| formula | symmetry | theory | result |
|---|---|---|---|
| InAlGa2O6 | Cm | HSE06 hybrid DFT | ω_max(Γ) of the simulation cell 760.3 cm^-1; ΔH_mix relative to InAl3O6 (Cm) and InGa3O6 (Cm) 4.893 meV atom⁻¹ |
| CrWCu2Al2 | P4mm | MACE-MPA-0 (machine-learned potential) | ω_max(Γ) of the simulation cell 293.6 cm^-1; ΔH_mix relative to CrCuAl (P4/nmm) and WCuAl (P4/nmm) 3.104 meV atom⁻¹ |
| AlVCl6 | R-3 | HSE06 hybrid DFT | ω_max(Γ) of the simulation cell 341.5 cm^-1; maximum local spin moment 1.849 μ_B; ΔH_mix relative to VCl3 (R-3c) and AlCl3 (R-3c) -0.996 meV atom⁻¹ |
| ZnCdC2N4 | P2/m | DFT (PBEsol) | ω_max(Γ) of the simulation cell 2057 cm^-1; ΔH_mix relative to CdCN2 (R-3m) and ZnCN2 (R-3m) 17.35 meV atom⁻¹ |